At the DFT-r2SCAN level, defect chalcopyrite CdAl2S4 (I-4, No. 82) shows an E_form of -1.2 eV/atom.
At the DFT-r2SCAN level, B2NP (P3m1) shows an E_form of -0.3 eV/atom.